At the r2SCAN level, a statistically disordered mixed crystal of Nb0.25Cr0.75B2 (space group P6/mmm) shows a mean sizes of spin moments in atomic spheres (Cr) of 2.06 μB.

According to r2SCAN, a random alloy of SrO0.5N1.5 (space group I4/mmm) has a mean sizes of spin moments in atomic spheres (N) of 0.14 μB.

At the r2SCAN+U level, a statistically disordered mixed crystal of CaVScO4 (space group P21/c) shows a mean sizes of spin moments in atomic spheres (V) of 1.51 μB.

At the r2SCAN level, a statistically disordered mixed crystal of Ca2Ru0.5Sb1.5O7 (space group Fd-3m) shows a mean sizes of spin moments in atomic spheres (Ru) of 1.53 μB.

According to r2SCAN, a statistically disordered mixed crystal of Ti0.75Cr0.25Rh3 (space group Pm-3m) has a mean sizes of spin moments in atomic spheres (Ti) of 0.10 μB and a mean sizes of spin moments in atomic spheres (Cr) of 2.61 μB.

According to r2SCAN, a statistically disordered mixed crystal of Al3NiC3 (space group R-3m) has a mean sizes of spin moments in atomic spheres (Ni) of 0.28 μB.

According to r2SCAN+U, a statistically disordered mixed crystal of Mo0.75Rh0.25O2 (space group P42/mnm) has a mean sizes of spin moments in atomic spheres (Mo) of 1.06 μB, a mean sizes of spin moments in atomic spheres (Rh) of 0.07 μB and a mean sizes of spin moments in atomic spheres (O) of 0.06 μB.

According to r2SCAN+rVV10, a statistically disordered mixed crystal of Sn0.875Mn0.125S (space group Pnma) has a mean sizes of spin moments in atomic spheres (Mn) of 4.20 μB.

At the r2SCAN+rVV10 level, a random alloy of Hf0.619Mo0.381S2 (space group P-3m1) shows a mean sizes of spin moments in atomic spheres (Mo) of 0.50 μB.

According to r2SCAN, a random alloy of Y0.75Ca1.25Ru2O7 (space group Fd-3m) has a mean sizes of spin moments in atomic spheres (Ru) of 1.30 μB and a mean sizes of spin moments in atomic spheres (O) of 0.06 μB.

At the r2SCAN+rVV10 level, a statistically disordered mixed crystal of V1.875Ru0.125O5 (space group Pmmn) shows a mean sizes of spin moments in atomic spheres (Ru) of 0.35 μB.

According to r2SCAN+U, a statistically disordered mixed crystal of V0.625Ge0.375O2 (space group P42/mnm) has a mean sizes of spin moments in atomic spheres (V) of 0.83 μB.

According to r2SCAN, a random alloy of Nb0.222Cr0.778Si2 (space group P6222) has a mean sizes of spin moments in atomic spheres (Cr) of 0.26 μB and a mean sizes of spin moments in atomic spheres (Nb) of 0.08 μB.

At the r2SCAN level, a statistically disordered mixed crystal of Gd1.5Y0.5BiO2 (space group I4/mmm) shows a mean sizes of spin moments in atomic spheres (Gd) of 6.85 μB.

According to r2SCAN+U, a statistically disordered mixed crystal of Lu0.875Y0.125VO3 (space group Pnma) has a mean sizes of spin moments in atomic spheres (V) of 1.52 μB.

At the r2SCAN+U level, a statistically disordered mixed crystal of V0.5Cr0.5O2 (space group Cmmm) (remark: The cell didn't keep the structure that is given, since the atoms of one kind of site moved 0.22 Å together, so its values are those of a distorted form) shows a mean sizes of spin moments in atomic spheres (Cr) of 2.28 μB and a mean sizes of spin moments in atomic spheres (V) of 0.28 μB.